GaAl2PN2 in Cm, No. 8 | PBEsol | mean distance from the N site to its 4 nearest neighbours 1.956 Å